tetragonal SnZrPb2O6 (space group P4/mmm) / HSE06 / computed minimum direct energy gap: 3.588 eV / median energy of optical excitations: 7.199 eV
tetragonal YLaLi2S4 (space group I-4m2), with the lattice vectors of Li2YLuS4 / r2SCAN / computed minimum direct energy gap: 2.403 eV
trigonal V2ErTl3O8 (space group P-3m1) / PBEsol / bulk modulus: 54 GPa
triclinic BiSn4Ag2Ni6Sb (space group P1) / PET-OMat-S (machine-learned potential) / lowest Γ-point phonon frequency excluding acoustic modes (imaginary reported as negative): 61.20 cm-1